Calculated properties

According to MACE-MPA-0 (machine-learned potential), Ba2VTaO6 (space group P4/mmm) (remark: without LO-TO splitting) has a highest-frequency Γ mode without LO–TO splitting of 633 1/cm.
According to PET-OMat-S (machine-learned potential), CoAuIn₂ (space group Cmmm) has a Hill shear modulus of 30.81 GPa, an isotropic Young's modulus in the Voigt–Reuss–Hill (VRH) scheme of 82.59 GPa, a ν (Hill average) of 0.341, a longitudinal sound speed in the polycrystalline material of 3.594 km s⁻¹, a v_t (polycrystal) of 1.767 km s⁻¹ and a Debye temperature (elastic) of 216.1 K.
According to MACE-MPA-0 (machine-learned potential), ordered Ge₀.₅Si₂Sn₀.₅C₂ (space group Imm2) has a mean atomic volume of 13 Å^3/atom.
At the GGA-PBE level, Nb₃MoO₆ (space group R3) (remark: doubtful: it includes the strain energy of another functional's geometry) shows a heat of formation of -2.0 eV per atom.
At the r²SCAN level, HfNb7C2N6 (space group Pmm2) (-2.4% biaxial strain in the (100) plane) shows an average DOS within approximately ±0.4 eV of the Fermi level of 0.399 states/eV per atom, an E_strain of 32.21 meV per atom and an average of the two in-plane principal stresses (tension taken as positive) of -20.32 GPa.
At the PW91 level, VTaO₄ (space group Cmmm) shows an average DOS within approximately ±0.2 eV of the Fermi level of 0.521 states/eV per atom, a spin polarization near the Fermi level of 97.09 % and a highest spin moment of any atom of 1.783 μ_B.
According to PET-OMAD-S (machine-learned potential), NbSiC₂ (space group P6₃mc) has a softest optical mode frequency at q = 0 (negative if unstable) of 76.51 1/cm.
According to GGA-PBEsol, ordered Sn₀.₁₂₅Si₀.₈₇₅C (space group Cm) (under biaxial strain of +1% in the (001) plane) has a calculated energy gap of 0.9 eV.